1. BaSrHfZrO6 in F-43m, +2% biaxial strain in the (001) plane: SevenNet-l3i5 (machine-learned potential) E(ε) − E(0) 12.22 meV atom⁻¹, direction-averaged in-plane stress σip (positive for tension) 6.354 GPa
2. Ge3Si8C in Cm, -3% uniaxial strain along [100]: GFN1-xTB (tight binding) E(ε) − E(0) 3.276 meV atom⁻¹, uniaxial tensile stress (negative in compression) -1.565 GPa
3. Mg3Al2N4 in C2/c, uniaxial [001] strain of +3%, laterally clamped: PET-MAD-S 1.6 (machine-learned potential) E(ε) − E(0) 6.140 meV atom⁻¹, uniaxial tensile stress (negative in compression) 6.047 GPa
4. CdMnTe2 in Pmmm, shear strain of +3.6% between the [010] and [100] directions: CHGNet 0.3.0 (machine-learned potential) E(ε) − E(0) 1.138 meV atom⁻¹, stress in shear 0.393 GPa
5. Ba2ZrTiO6 in P4/mmm, +0.8% uniaxial deformation along [001]: PET-OMAD-S (machine-learned potential) E(ε) − E(0) 0.674 meV atom⁻¹, uniaxial tensile stress (negative in compression) 1.980 GPa
6. AgCuSe in Cmcm, +1.8% shear strain between [001] and [100]: r2SCAN meta-GGA E(ε) − E(0) 0.204 meV atom⁻¹, stress in shear 0.183 GPa
7. HfTa2Nb2C5 in Cm, (001)-plane biaxial strain: -0.8%: PET-OMAD-S (machine-learned potential) E(ε) − E(0) 2.520 meV atom⁻¹, direction-averaged in-plane stress σip (positive for tension) -4.522 GPa
8. monoclinic HfO2, (001)-plane biaxial strain: -0.75%: GGA-PBEsol E(ε) − E(0) 1.892 meV atom⁻¹, direction-averaged in-plane stress σip (positive for tension) -3.354 GPa